DFT results

Task: estimate the GAM result for Mg2LaTaO6 in R-3.
Answer: lowest optical phonon at the zone centre (negative if imaginary) -41.77 cm⁻¹, mean electronic relative permittivity 4.288, long-wavelength refractive index (mean over directions) 2.071 and birefringence (extraordinary less ordinary index) 0.054

Task: estimate the DFT-r2SCAN result for MgGeN2 in R3m ((10-10) biaxial strain, ε = +1%).
Answer: energy relative to the unstrained cell 2.031 meV/atom and mean in-plane stress, positive in tension 2.863 GPa

Task: estimate the DFT-r2SCAN result for ordered Ba0.5Ca0.5ZnIn in P-3m1 (remark: without LO-TO splitting).
Answer: highest zone-center phonon frequency 195 cm-1

Q: What does DFT-r2SCAN give for Cu4Si in Cmmm?
A: The formation energy is 0.1 eV/atom.